Compound	Space group	Theory	Result
cubic LaCu₄Fe₃O₁₂	Im3̄	r²SCAN+U	energy of formation -1.36 eV/atom
trigonal HfTi₂S₆	P3̄1m	r²SCAN+D4	net moment 0.00 μB/atom